First-principles data

isolated slab with 6 metal-atom layers built from bulk P21/c ZrO2 in the (100) orientation, surface loading of 2 HCl for every 28 Å² of each face / r2SCAN+rVV10 (remark: not checked against measurements; sensitive to the arrangement of H) / size of the vacuum-level shift from one face to the other: 0.00 eV / shift in bulk-based ionization potential from the bare-slab value (averaged over both surfaces): 0.86 eV
a free-standing (101) film of 5 cation layers cut from tetragonal (P42/nmc) HfO2, indexed on a 3.6 × 3.6 × 5.2 Å cell, with 3 HCl taken up on each face per 45 Å² cell / PBEsol on r2SCAN+rVV10 geometries (remark: not checked against measurements; it may have no barrier to the lower form; some molecules are loosely bound and turn easily; sensitive to the arrangement of H; only metastable) / size of the vacuum-level shift from one face to the other: 0.00 eV
a free-standing (100) film of 8 cation layers cut from tetragonal (P42/nmc) Hf0.5Zr0.5O2, indexed on a 3.6 × 3.6 × 5.2 Å cell, Hf and Zr in alternate planes, with 1 H2O taken up on each face per 37 Å² cell / r2SCAN+rVV10 (remark: not checked against measurements; it may have no barrier to the lower form; sensitive to the arrangement of H; only metastable) / size of the vacuum-level shift from one face to the other: 1.05 eV